Simulation summary

| Crystal | System | Method | Remark | Reaction enthalpy at 298 K [kJ/mol] |
|---|---|---|---|---|
| gas-phase reaction Ru(EtCp)(dmpd) + Si(OH)(NH2)3 → Ru(OSi(NH2)3)(dmpd) + EtCpH | second reactant: a molecular model of a silanol on nitride; surface modeled: silicon nitride; EtCpH: 1-ethylcyclopentadiene, dmpd: 2,4-dimethylpentadienyl | PW6B95-D3(BJ)//ωB97X-D3(BJ) | not checked against measurements; the new group bends back onto the metal, which a surface may not allow | 160.6 |
| SiH(CH₃)₃ + SiH₂ → CH₃Si(CH₃)₂SiH₃ (insertion, gas phase) | - | CCSD(T)//ωB97X-D3(BJ) | - | -220.4 |